crystal & space group & system & theory & highest long-lived on-site d-electron moment in the paramagnetic (PM) phase [μB] & maximum short-time (τ = 0) d-shell moment [μB] & quasiparticle mass enhancement factor m*/mb \\
\hline
CoInGe & P4/nmm, tetragonal & - & PBEsol+DMFT & 0.350 & 1.389 & 1.628 \\
SnMoS4 & Cm, monoclinic & - & PBEsol+DMFT & 0.208 & 1.772 & 1.139 \\
Y3Rh2LiIn3 & P-62m, hexagonal & - & PBEsol+DMFT & 0.040 & 1.176 & 1.024 \\
BaLaTi2O6 & P4/mmm, tetragonal & P = 5 GPa & PBEsol+DMFT & 0.175 & 1.259 & 1.357 \\